DFT results

r2SCAN+rVV10 run on m-HfO2 (111) slab in vacuum (P21/c, 6 cation layers), bare, 1 Ti substituting Hf per 49 Å² of cell area, dopants in the first cation layer at the surface (remark: not checked against measurements) finished: average effective coordination number of Ti = 3.8, mean Ti bond distance = 1.862 angstrom, average Bader charge on the titanium atoms = 2.26 e, avg. bond-vector change (far from dopants) = 0.01 angstrom